According to DFT (r2SCAN), TaVCo2Sn2 (Pm) has an E_g (r2SCAN, no SOC) of 0.93 eV.
According to DFT (r2SCAN), SrGeSeO6 (P312) has an E_g (r2SCAN, no SOC) of 3.53 eV.
According to DFT (r2SCAN), CHN5O3 (Cc) has an E_g (r2SCAN, no SOC) of 3.43 eV.
At the DFT (r2SCAN) level, CdRh2S4 (Fd-3m) shows an E_g (r2SCAN, no SOC) of 1.07 eV.
At the DFT (r2SCAN) level, TlScTe2 (P63/mmc) shows an E_g (r2SCAN, no SOC) of 0.33 eV.
At the DFT (r2SCAN) level, Sr2CaO3 (P-3m1) shows an E_g (r2SCAN, no SOC) of 3.85 eV.
According to DFT (r2SCAN), C18H20N2S2 (P-1) has an E_g (r2SCAN, no SOC) of 2.76 eV.
According to DFT (r2SCAN), SrBiCuS3 (Cmcm) has an E_g (r2SCAN, no SOC) of 1.77 eV.